Computed values

electron-impact ion-pair formation from gas-phase AlCl(NiPr2) giving Al(NiPr2)⁺ and Cl⁻ | PBE0-D3(BJ)//ωB97X-D3(BJ) (remark: not checked against measurements) | 0 K thermochemical threshold energy 7.14 eV
the gas-phase dissociative ionization e⁻ + TaCl4(StBu) → TaCl3(StBu)⁺ + Cl + 2 e⁻ | ωB97M-V//ωB97X-D3(BJ) (remark: not checked against measurements) | 0 K thermochemical threshold energy 10.17 eV
gas-phase dissociative ionization e⁻ + SiEt2Cl → SiEt2 + Cl⁺ + 2 e⁻ | B2GP-PLYP-D3(BJ)//ωB97X-D3(BJ) (remark: not checked against measurements) | 0 K thermochemical threshold energy 16.72 eV
gas-phase dissociative electron attachment e⁻ + InMe(AsH3) → InMe⁻ + AsH3 | B2GP-PLYP-D3(BJ)//ωB97X-D3(BJ) (remark: not checked against measurements) | 0 K thermochemical threshold energy 0.07 eV